DFT results

Crystal, Space group, Theory, Remark, ΔE_mix vs. C2/c ZrMoO₅ and C2/c HfMoO₅ [meV atom⁻¹]
HfZrMo₂O₁₀, "P1̄, triclinic", WC, doubtful: it includes the strain energy of another functional's geometry, -0.237